Calculated properties

DFT-PBEsol run on tetragonal tungsten disilicide (space group #139), vacant tungsten site (remark: the same calculation in r2SCAN missed its lab check on diffusion in compounds; may not be converged with the cell's size) finished: activation energy for diffusion in the basal plane (formation + migration), stoichiometric crystal at 300 °C = 7.96 eV, activation enthalpy for diffusion parallel to c, ΔH_f + ΔH_m, at stoichiometry and 300 °C = 9.48 eV